Simulation summary

compound & space group & method & formation energy from the elements [eV atom⁻¹] \\
\hline
tetragonal Sn$_{3}$Ni$_{2}$La$_{12}$ & I4/mmm, no. 139 & r²SCAN & -0.41 \\
hexagonal BeRbSb & P6$_{3}$/mmc, no. 194 & HSE06 & -0.28 \\